According to DFT (PBEsol), Ti3VSi2Ge2 (space group Pmmm) has a formation energy of -0.48 eV per atom. According to r2SCAN meta-GGA, B2 RuAl (space group Pm-3m) (remark: without LO-TO splitting) has a highest zone-center phonon frequency of 324 cm⁻¹.